{"compound": "silicon dangling bond (three carbon neighbors) with added hydrogen near the interface between SiO2 and the (1-100) face of 4H-SiC", "system": "distance 0.4 Å from interface 2 into 4H-SiC", "method": "TASK", "remark": "one site in one model; one charge is only metastable; a lower structure may be missing; the defect moves or rebonds away from this site; the same calculation in HSE06 missed its lab check", "trap energy E_T − E_V for the +1/0 transition, with E_V of 4H-SiC [eV]": -0.04}